2H-molybdenum disulfide, N(S), 2H stacking, experimental cell dimensions, defect charge -1, trigonal C3v configuration / PBEsol / average distance between the defect N atom and 3 neighboring Mo atoms 2.014 Å